[DFT-LDA] (101) tetragonal TaV₄Mo₅ surface in P4/mmm, 9.0-Å-thick slab: work function = 3.66 eV
[r²SCAN] CaCo2Si2N in I4/mmm, (100) surface, 7.4 Å film: work function = 4.33 eV
[r²SCAN] (110) tetragonal CoNi₅ surface in P4/mmm, 5.2-Å-thick slab: work function = 4.91 eV
[r²SCAN] Sc₃Pt₂, (10-10)-cut slab, thickness ≈ 12 Å, Ag substituted for the outermost Pt: work function = 3.80 eV